DFT results

AuSn, (110) film, about 15 Å thick, with Pd for the outermost Au
functional: GGA-PBEsol
near-Fermi-level density of states (DOS, window half-width ≈ 0.2 eV): 0.465 states/eV per atom